rhombohedral FeZnPb2O6 (R3) | AM05 | DOS near EF (about ±0.2 eV): 0.276 states/eV per atom | DOS spin polarization near EF: -22.44 % | largest atomic spin magnetic moment: 3.708 μ_B
tetragonal Zn2InSb2 (I4/mmm), (110)-plane biaxial strain: +2.4% | r²SCAN | DOS near EF (about ±0.2 eV): 0.297 states/eV per atom | E_strain: 2.361 meV per atom | average in-plane stress (σxx + σyy)/2 (tensile > 0): 0.724 GPa
PtCd3 (I4/mmm) | PBEsol | DOS near EF (about ±0.2 eV): 0.289 states/eV per atom | average electron speed at the Fermi level: 10.04 10⁵ m/s | Voigt–Reuss–Hill shear modulus: 34.28 GPa | VRH Young's modulus: 93.70 GPa | single-crystal elastic constant C11: 142.2 GPa | single-crystal elastic constant C12: 115.5 GPa
tetragonal Nb8Pb (I4/mmm) | PBEsol | DOS near EF (about ±0.2 eV): 1.110 states/eV per atom | Voigt–Reuss–Hill shear modulus: 39.56 GPa | VRH Young's modulus: 109.9 GPa | single-crystal elastic constant C11: 198.5 GPa | single-crystal elastic constant C12: 154.5 GPa | single-crystal elastic constant C13: 135.7 GPa
monoclinic Sb6TeSe3 (Pm) | HSE06 | DOS near EF (about ±0.2 eV): 0.312 states/eV per atom
hexagonal CaAu5 (P6/mmm) | SCAN+rVV10 (remark: doubtful) | DOS near EF (about ±0.2 eV): 0.311 states/eV per atom
CrS (P63/mmc), +1.2% biaxial strain in the (0001) plane | PBEsol | DOS near EF (about ±0.2 eV): 0.733 states/eV per atom | average electron speed at the Fermi level: 2.926 10⁵ m/s | largest atomic spin magnetic moment: 2.378 μ_B | magnetocrystalline anisotropy energy (positive for an easy axis): -0.029 meV per atom | K_MCA (> 0 for an easy axis): -0.347 MJ/m³ | orbital magnetic moment of the most magnetic element: -0.017 μ_B [measured: unstrained CrS (monoclinic, C2/c): ordered moment 3.4 μB (for Cr, neutron diffraction)]
monoclinic FeV2S6 (C2/m) | HSE06+D3(BJ) (remark: doubtful) | DOS near EF (about ±0.2 eV): 0.090 states/eV per atom
orthorhombic tungsten tetraboride (Immm), +3.38% shear, axes [100] and [010] | TM | DOS near EF (about ±0.2 eV): 0.084 states/eV per atom | E_strain: 9.124 meV per atom | τ_shear: 10.23 GPa
tetragonal Zr2AgNi3In2 (P-4m2), uniaxial strain ε = -1.5% along [001] | PBEsol | DOS near EF (about ±0.2 eV): 0.665 states/eV per atom | E_strain: 0.561 meV per atom | uniaxial normal stress (compression negative): -0.911 GPa
orthorhombic Y2Cu2Ge (Cmmm) | BLYP | DOS near EF (about ±0.2 eV): 0.672 states/eV per atom
Sc4BiSe3 (Pmmm) | HSE06 | DOS near EF (about ±0.2 eV): 0.451 states/eV per atom | Voigt–Reuss–Hill shear modulus: 43.16 GPa | VRH Young's modulus: 110.1 GPa | Poisson's ratio from the Hill-averaged bulk and shear moduli: 0.275 | aggregate compressional wave velocity VP: 4.840 km s⁻¹ | shear sound speed (polycrystalline): 2.695 km s⁻¹
orthorhombic Mn4SSe3 (Amm2), in the Zn4SSe3 lattice | r²SCAN | DOS near EF (about ±0.2 eV): 0.183 states/eV per atom | DOS spin polarization near EF: -53.73 % | largest atomic spin magnetic moment: 4.429 μ_B
monoclinic Co2Pt2Ni3 (C2/m), uniaxial strain ε = +0.8% along [010] | HSE06 (remark: doubtful: it relaxed to a cell whose proportions differ from the given one's by over 8%) | DOS near EF (about ±0.2 eV): 0.289 states/eV per atom | DOS spin polarization near EF: -21.77 % | largest atomic spin magnetic moment: 2.352 μ_B | E_strain: 0.260 meV per atom | uniaxial normal stress (compression negative): 1.066 GPa
La3Au2 (I4/mmm) | AM05 | DOS near EF (about ±0.2 eV): 1.053 states/eV per atom
tetragonal Pd7In (I4/mmm), uniaxial strain ∥ [001]: -4.5%, transverse dimensions constant | MS-B86bl | DOS near EF (about ±0.2 eV): 1.190 states/eV per atom